Relaxed structures from a DFT study of interstitial Cl near the interface of HfO2/SiO2 on Si(001) (model 2)

They can include metastable forms and reference structures, such as a clean host or a free molecule. Learned potentials proposed many of the starting structures, and made any amorphous part.

A periodic cell (ClH8Hf66O260Si244, charge -1), relaxed in HSE06:
579
Lattice="10.8885 10.8885 0 -10.8885 10.8885 0 -0.2638 -0.329 39.0348" pbc="T T T"
O -2.936 7.991 0.223
O 7.953 8.01 0.205
O 2.74 18.972 0.263
O 2.733 8.156 0.399
O -8.242 13.526 0.356
O 2.672 13.478 0.352
Si 9.039 9.188 0.549
Si -1.894 9.205 0.573
Si 7.392 12.523 0.614
Si 1.663 17.787 0.587
Si -1.899 3.461 0.73
Si -4.062 6.89 0.67
Si 6.827 6.92 0.675
Si -7.048 9.206 0.738
Si -9.309 12.344 0.705
Si 1.575 12.336 0.736
Si -3.55 12.545 0.651
Si -1.925 14.35 0.738
Si 3.727 3.769 0.804
Si 1.621 7.019 0.77
Si 3.864 9.261 0.822
Si 3.764 14.605 0.789
Si -0.103 18.918 1.732
Si -0.153 8.112 1.841
Si 5.486 13.415 1.845
Si -2.859 5.26 1.91
Si -5.442 13.448 1.858
Si -2.873 16.157 1.909
Si -0.106 2.55 1.96
Si -8.22 10.757 2.025
Si 8.111 10.774 2.033
Si -0.119 13.442 1.964
Si 2.616 5.353 2.115
Si -5.528 8.046 2.08
Si 5.384 8.064 2.117
Si -2.818 10.789 2.053
Si 2.665 10.787 2.09
Si 2.633 16.209 2.06
Si -1.446 6.659 3.229
Si -1.424 17.543 3.194
Si 1.22 20.25 3.248
Si 1.211 9.407 3.32
Si -6.801 12.112 3.305
Si 4.11 12.133 3.33
Si -4.203 14.836 3.322
Si 6.7 14.821 3.315
Si 1.213 14.851 3.338
Si 1.204 3.961 3.356
Si 4.032 6.662 3.435
Si -4.201 9.448 3.401
Si 6.721 9.464 3.411
Si -1.374 12.058 3.392
Si 9.527 12.055 3.384
Si 4.022 17.53 3.403
Si -2.791 8.022 4.647
Si -8.224 13.477 4.638
Si 2.671 13.495 4.644
Si -2.761 18.909 4.634
Si -0.133 5.33 4.69
Si 2.601 8.042 4.682
Si -2.798 13.467 4.658
Si 8.1 13.459 4.658
Si -5.519 16.162 4.746
Si -0.126 16.219 4.674
Si 5.368 16.154 4.726
Si 2.601 18.918 4.654
Si -0.043 21.579 4.723
Si -0.06 10.726 4.768
Si -5.549 10.774 4.76
Si 5.356 10.777 4.77
Si -1.464 3.942 6.042
Si -4.149 6.658 6.027
Si 1.261 6.665 6.039
Si -6.932 9.379 6.047
Si -9.561 12.092 6.017
Si 1.332 12.117 6.035
Si -1.46 14.836 6.034
Si -4.131 17.553 6.024
Si 1.264 17.555 6.028
Si -1.448 9.357 6.068
Si 3.967 9.388 6.06
Si -4.15 12.128 6.058
Si 6.748 12.132 6.066
Si -6.901 14.815 6.07
Si 3.992 14.826 6.075
Si -1.431 20.243 6.058
Si -0.061 2.567 7.36
Si -2.812 5.302 7.407
Si 2.623 5.308 7.402
Si -5.543 8.006 7.378
Si -0.083 8.003 7.422
Si 5.358 8.008 7.378
Si -8.255 10.741 7.423
Si -2.813 10.741 7.406
Si 8.089 10.737 7.401
Si 2.637 10.75 7.43
Si -5.51 13.473 7.423
Si -0.061 13.471 7.37
Si 5.382 13.478 7.425
Si -2.805 16.193 7.406
Si 2.624 16.205 7.404
Si -0.075 18.891 7.419
Si 1.273 3.931 8.745
Si -4.178 9.356 8.743
Si 6.72 9.359 8.741
Si -1.429 12.111 8.734
Si 9.462 12.107 8.737
Si -1.449 6.644 8.768
Si 3.997 6.661 8.764
Si 1.272 9.372 8.774
Si -6.869 12.092 8.751
Si 4.024 12.099 8.756
Si -4.154 14.845 8.784
Si 1.275 14.831 8.752
Si 6.734 14.847 8.791
Si -1.444 17.536 8.766
Si 3.991 17.554 8.774
Si 1.272 20.259 8.777
Si -2.745 2.605 10.123
Si -0.102 5.272 10.114
Si -2.817 8 10.119
Si 2.644 8.025 10.146
Si -5.527 10.715 10.098
Si -0.13 10.708 10.103
Si 5.369 10.719 10.096
Si -8.226 13.467 10.083
Si -2.748 13.493 10.121
Si 2.665 13.474 10.085
Si -5.534 16.194 10.135
Si -0.102 16.168 10.118
Si 5.354 16.197 10.141
Si -2.812 18.892 10.118
Si -0.129 21.595 10.107
Si 2.638 18.916 10.156
Si -9.62 12.088 11.363
Si -4.122 12.077 11.383
Si 1.269 12.089 11.356
Si 6.767 12.083 11.387
Si 1.238 6.638 11.455
Si -4.161 6.654 11.506
Si -6.867 9.391 11.514
Si -1.487 9.355 11.506
Si 4.025 9.391 11.504
Si -6.87 14.803 11.481
Si 4.018 14.809 11.488
Si -4.16 17.544 11.497
Si 1.23 17.533 11.464
Si -1.489 20.248 11.511
Si -1.41 3.956 11.563
Si -1.413 14.847 11.559
Si 0.026 2.524 12.81
Si 2.609 5.284 12.79
Si -8.305 10.788 12.765
Si -2.856 10.756 12.837
Si 2.589 10.79 12.755
Si 8.034 10.765 12.842
Si -5.441 13.397 12.759
Si 0.024 13.414 12.8
Si 5.452 13.406 12.764
Si 2.602 16.177 12.792
Si -2.833 5.31 12.928
Si -5.476 8.043 12.88
Si -0.137 7.96 12.853
Si 5.421 8.048 12.873
Si -2.842 16.199 12.922
Si -0.152 18.85 12.863
Si -1.396 1.2 14.12
Si 4.007 6.635 14.098
Si 1.272 9.373 14.086
Si -6.909 12.144 14.084
Si -1.393 12.082 14.105
Si 3.972 12.157 14.078
Si 3.99 17.527 14.11
Si 1.257 20.264 14.095
Si 1.392 3.844 14.224
Si -4.155 14.71 14.234
Si 1.377 14.739 14.217
Si 6.738 14.719 14.243
Si -4.216 9.481 14.315
Si 6.663 9.499 14.314
Si -1.521 6.698 14.35
Si -1.552 17.594 14.354
Si -5.924 15.79 15.315
Si 4.961 15.796 15.313
Si -0.322 4.936 15.375
Si -8.102 8.183 15.389
Si 2.813 8.184 15.374
Si -0.228 10.553 15.424
Si -7.482 13.998 15.431
Si 3.393 14.014 15.42
Si -0.352 15.825 15.355
Si -0.244 21.437 15.44
Si -6.004 10.538 15.531
Si 4.878 10.564 15.533
Si -2.504 13.554 15.541
Si -2.497 2.68 15.557
Si -2.585 8.463 15.681
Si 8.271 8.477 15.698
O -1.449 3.881 15.906
O -7.019 9.304 15.89
O 3.878 9.316 15.887
O -1.463 14.758 15.895
O -1.344 9.48 15.986
O -1.361 20.364 16.002
H -10.483 11.182 16.62
H 0.419 11.191 16.602
O 0.503 5.343 16.693
H 5.276 5.255 16.728
O 2.098 7.493 16.655
H 5.266 16.146 16.729
O 0.468 16.247 16.667
O 2.044 18.411 16.674
O -2.833 12.775 16.931
O -5.813 11.282 16.973
O 5.056 11.321 16.968
O 8.068 12.802 16.954
O -7.077 13.584 16.995
O 3.792 13.612 16.986
O -3.289 8.303 17.163
O 7.544 8.341 17.173
Si 1.215 6.48 17.535
Si 1.175 17.364 17.534
Si -6.224 12.551 17.907
Si 4.647 12.59 17.909
O 0.019 7.326 18.202
O -0.02 18.166 18.25
Si -3.262 12.32 18.432
O 2.163 5.64 18.546
O -3.285 10.681 18.484
O 7.559 10.718 18.499
Si 7.612 12.354 18.451
O 2.146 16.492 18.495
Si -3.287 9.069 18.603
Si 7.562 9.106 18.617
O -4.787 12.921 18.598
O 6.089 12.968 18.588
O -6.949 7.348 19.044
O 3.892 7.443 19.109
O -7.277 12.327 19.141
O 3.593 12.408 19.152
O 4.157 10.006 19.33
O -1.99 8.548 19.431
O -6.785 9.881 19.359
O -2.005 19.5 19.407
O -4.566 8.517 19.456
O 6.302 8.546 19.504
O -2.228 12.886 19.537
O -2.238 2.023 19.565
Si -0.53 7.846 19.619
Si -0.589 18.747 19.638
Si 3.109 6.166 19.734
Si 3.084 17.018 19.686
Si -6.135 8.487 19.843
Si 4.722 8.598 19.867
O 4.239 5.153 20.232
Si -7.26 11.146 20.215
Si 3.625 11.224 20.228
O 4.169 15.976 20.233
O 0.595 8.719 20.303
O 0.551 19.621 20.301
O -0.894 6.523 20.549
O -0.437 14.678 20.549
O -0.374 3.741 20.614
O -1.002 17.457 20.598
O -4.107 5.72 20.731
Si -1.221 2.352 20.83
Si -1.244 13.275 20.809
O -8.665 10.745 20.948
O 2.212 10.775 20.927
O 2.028 17.418 20.872
O -0.165 1.084 20.985
O 2.07 6.526 20.951
O -0.169 12.025 21.016
O -4.091 16.52 20.982
Si 5.421 15.923 21.255
O -6.615 8.313 21.393
O 4.178 8.528 21.407
O -6.263 11.448 21.437
O 4.589 11.555 21.468
Si -5.568 16.033 21.452
Hf -2.608 6.603 21.664
Hf 1.985 8.485 21.741
O -3.871 10.315 21.687
O 7.001 10.471 21.711
O 5.579 14.384 21.66
Hf 1.939 19.349 21.718
Hf 0.242 16.1 21.829
Hf -2.649 17.547 21.819
Hf 0.291 5.184 21.87
Si -9.874 11.402 21.927
Si 1.006 11.399 21.925
O -5.618 14.528 22
O -2.077 2.403 22.209
O -1.748 8.525 22.241
O -2.14 13.335 22.164
O -1.757 19.509 22.246
Si -5.173 10.931 22.466
Si 5.714 11.119 22.501
O -4.031 7.835 22.635
O 4.912 6.095 22.706
O 6.84 8.001 22.677
Si -3.151 9.227 22.661
Si 7.752 9.378 22.661
O -10.187 9.988 22.708
O 0.67 9.974 22.683
O -1.681 5.37 22.796
O -5.805 5.678 22.768
O 1.661 12.416 22.947
O -9.26 12.469 22.916
O -1.639 16.305 22.901
O 0.588 18.217 22.925
O 0.59 7.276 22.992
O 0.007 14.53 23.022
O 0.02 3.701 23.149
O 2.021 15.872 23.095
O 2.083 4.938 23.189
O -4.737 12.192 23.397
O 6.109 12.38 23.448
O -7.944 8.128 23.497
Hf -5.954 7.636 23.608
O 2.892 8.206 23.568
O -5.488 9.833 23.636
Hf 5.405 14.394 23.605
Hf 4.92 7.808 23.685
O 5.412 10.02 23.688
Hf -5.506 14.054 23.865
Hf -1.761 14.204 23.915
Hf -1.756 3.301 23.954
O -2.745 9.953 24.047
O 8.195 10.118 24.027
Hf -0.477 8.783 24.056
Hf 1.621 14.049 24.111
Hf -0.487 19.758 24.085
Hf 1.644 3.125 24.215
O -3.689 3.951 24.273
O 3.685 13.649 24.292
O -3.699 14.807 24.264
Hf 1.949 17.416 24.441
Hf 1.991 6.513 24.485
O -7.263 13.372 24.479
O -1.892 7.655 25.004
O -1.955 18.639 24.996
O 3.826 17.373 25.145
O 3.819 6.567 25.221
Hf -4.129 11.17 25.194
Hf 6.716 11.233 25.212
O -2.613 12.677 25.244
O -0.132 13.27 25.191
O -0.093 2.389 25.291
O -4.725 7.419 25.28
O 6.17 7.438 25.315
O 8.281 12.734 25.309
O 0.658 16.045 25.331
O 0.731 5.156 25.438
O 0.099 10.21 25.431
O 0.621 18.633 25.493
O 0.124 21.153 25.48
O 0.68 7.778 25.619
O -1.786 4.461 25.905
O -5.691 15.141 25.856
O 5.204 15.174 25.859
O -1.784 15.349 25.902
O -5.085 12.784 25.953
O 5.836 12.767 26.148
O 2.046 14.159 26.13
Hf -0.898 17.234 26.09
O 2.121 3.245 26.239
Hf -0.86 6.259 26.165
Hf -1.08 0.798 26.342
Hf -1.065 11.688 26.262
Hf -3.722 3.552 26.383
Hf -3.375 8.449 26.434
O -5.121 9.942 26.405
O 5.727 9.958 26.415
Hf 3.905 13.489 26.401
Hf -3.717 14.464 26.369
Hf 7.468 8.494 26.499
O -2.637 10.386 26.513
O 8.212 10.429 26.526
Hf -7.061 13.141 26.597
Hf -5.742 6.2 26.738
Hf 5.152 6.169 26.731
O -7.963 11.304 26.754
Hf 0.228 14.583 26.999
Hf 0.329 3.626 27.123
O 3.268 11.683 27.138
Hf 1.228 9.454 27.171
Hf -9.399 9.804 27.225
O -7.747 8.544 27.332
O 3.08 8.669 27.297
O -4.057 5.192 27.512
O -1.956 7.44 27.482
O -4.024 16.078 27.502
O -1.95 18.356 27.485
O -1.183 13.204 27.64
O -1.1 2.321 27.741
O -0.119 16.457 27.836
O -0.017 0.025 27.949
O -0.138 5.474 27.923
O 6.195 7.702 27.869
O -4.695 7.768 27.86
O 0.025 10.927 27.882
Hf -6.335 9.889 28.073
Hf 4.524 9.998 28.108
O 3.801 6.039 28.23
O 3.804 16.844 28.201
O -3.684 13.646 28.253
O 7.249 13.637 28.287
O 3.822 14.151 28.31
O -7.194 14.178 28.4
O 0.719 8.039 28.474
O 1.084 13.537 28.499
O 0.804 19.028 28.524
O 1.217 2.457 28.603
O -6.23 11.897 28.556
O 6.446 10.01 29.082
O -8.444 10.4 29.105
Hf 2.774 12.496 29.107
Hf 2.705 7.549 29.2
O -4.595 10.067 29.235
O 2.308 10.223 29.15
Hf 2.684 18.339 29.161
Hf -1.019 7.152 29.306
O 4.621 11.659 29.301
Hf -0.916 18.032 29.251
Hf -0.479 12.263 29.411
Hf -0.413 1.32 29.527
Hf -3.744 4.433 29.506
O -2.362 11.584 29.523
Hf -4.339 12.126 29.472
Hf 6.586 12.1 29.535
Hf -8.049 12.534 29.481
Hf -3.719 15.345 29.495
O 4.383 8.516 29.647
O 8.582 11.58 29.634
O -2.092 5.485 29.745
O -6.531 8.452 29.655
O -2.024 16.319 29.723
Hf 6.339 8.017 29.917
Hf 4.058 4.613 29.96
O -5.045 5.902 29.966
O 5.867 5.906 29.951
Hf -4.595 7.972 29.951
O -2.463 8.389 30.025
Hf 4.063 15.423 29.961
O -2.41 19.209 30.088
O -5.262 13.967 30.233
O 5.656 13.974 30.234
O 2.617 16.681 30.432
O 2.617 5.895 30.465
O 1.336 12.077 30.48
O -0.433 21.205 30.715
O -0.501 10.404 30.777
O -9.596 12.06 30.773
O 2.882 13.928 30.795
O -0.473 2.944 30.948
O 2.918 3.105 30.929
O -0.261 6.53 31.036
O 1.827 8.192 30.99
O -0.48 13.718 30.995
O -0.156 17.31 30.968
O 1.991 18.994 31.034
Hf 1.525 10.148 31.151
Hf 8.482 10.213 31.201
Hf -2.49 10.286 31.195
Hf -9.359 10.01 31.27
O -3.062 14.682 31.346
O -3.09 3.8 31.362
O -3.909 11.952 31.421
Hf -1.263 4.758 31.545
O 6.988 11.941 31.473
O 6.707 9.201 31.645
Hf -1.209 15.609 31.558
O -4.165 9.123 31.668
O -7.526 10.83 31.692
O 3.271 10.42 32.007
Hf 1.308 13.53 31.98
Hf 1.253 2.788 32.092
O 4.915 15.48 32.119
O -5.97 15.556 32.103
Hf 1.508 6.558 32.215
Hf 1.579 17.322 32.211
Hf -4.728 13.736 32.308
Hf 6.139 13.666 32.31
O 5.442 7.342 32.424
O 0.782 15.397 32.423
O 0.693 4.673 32.451
O -5.45 7.272 32.481
O 1.029 11.572 32.91
O 4.71 12.407 32.916
O -6.018 12.432 33.008
Si -6.113 5.887 33.103
Si 4.739 5.981 33.057
Si -4.817 8.661 33.08
Si 6.13 8.684 33.072
Si -6.798 11.051 33.131
O 3.193 6.315 33.245
O -9.787 9.885 33.178
O -2.168 10.33 33.186
O 8.808 10.27 33.178
O -1.936 5.345 33.292
Si 4.114 10.966 33.258
O -1.892 16.203 33.309
O 3.223 17.065 33.317
O 0.741 1.532 33.528
O -5.894 9.75 33.542
O 0.615 7.632 33.627
O 0.479 18.11 33.609
O 5.151 9.792 33.708
O 7.324 8.401 34.13
O -3.656 8.475 34.196
Si -9.505 11.086 34.201
O 6.574 14.123 34.179
O -4.371 14.264 34.172
O -7.891 11.191 34.329
Cl 2.648 3.372 34.354
O -5.208 5.687 34.421
O 5.589 5.82 34.411
Si 1.597 11.762 34.415
O 1.531 13.454 34.376
Si 8.518 9.463 34.545
O 3.079 11.178 34.529
Si -2.457 9.548 34.568
Si -1.598 5.106 34.832
O -0.54 3.843 34.933
Si -1.692 15.976 34.884
O -0.741 14.645 35.039
Si -0.022 7.683 35.093
Si -0.021 18.389 35.087
O -1.028 19.655 35.128
Si -4.439 4.474 35.176
O -1.086 8.904 35.159
Si -4.559 15.488 35.176
O -0.895 6.384 35.49
Si 0.77 14.41 35.529
Si 0.93 3.659 35.557
O -0.914 17.158 35.64
O -2.945 4.844 35.684
O -10.102 10.901 35.699
O 0.712 11.246 35.654
O -3.077 15.854 35.701
O 7.935 10.337 35.805
O -3.039 10.421 35.828
O 1.617 15.735 35.769
O 1.435 5.034 36.128
O 1.296 18.372 36.08
O 1.21 7.671 36.192
O 5.527 15.154 36.49
O -5.521 15.29 36.463
O 0.899 2.468 36.62
Si 1.923 17.018 36.727
Si 0.319 0.978 36.892
Si 1.817 6.357 36.935
O 0.729 13.516 36.874
O 3.544 17.035 36.907
O -1.289 1.041 37.028
Si 0.216 11.986 37.015
O 3.446 6.329 37.069
O -1.383 11.957 37.124
Si -2.574 10.873 37.302
Si 8.407 10.855 37.258
Si 4.704 16.07 37.525
Si 4.613 5.297 37.565
O -3.786 11.582 38.14
O 7.197 11.582 38.094
O -1.941 9.646 38.181
O 9.024 9.644 38.173
O 1.174 16.762 38.161
O 1.021 6.108 38.332
O 0.848 11.337 38.348
O -9.997 11.352 38.314
H -1.774 3.515 38.383
O -5.135 6.077 38.378
O 5.729 6.127 38.396
H -1.81 14.403 38.389
O 3.919 4.191 38.496
O 3.98 14.996 38.469
H -6.675 9.465 38.567
H 4.209 9.511 38.631
